Within DFT-LDA, AgK2Br3 (P-3m1) is found to have an E_form of -1.47 eV/atom.
Within revTPSS, NbBiBa2O6 (Amm2) (remark: doubtful: it includes the strain energy of another functional's geometry) is found to have an E_form of -2.42 eV/atom.
Within WC, Ag2MnSn (Fm-3m) (remark: doubtful: it includes the strain energy of another functional's geometry) is found to have an E_form of 0.16 eV/atom.
MoHfZrSi6 (P2) was studied in DFT (PBEsol), where its E_form equals -0.59 eV/atom.